Simulation summary

crystal  space group  theory  result
NbZrPb2O6  No. 123  LAK  density of states within about 0.2 eV of the Fermi level 0.337 states/eV per atom
Au3Sb  No. 25  DFT-r2SCAN  density of states within about 0.2 eV of the Fermi level 0.298 states/eV per atom; mean Fermi velocity 8.851 10⁵ m/s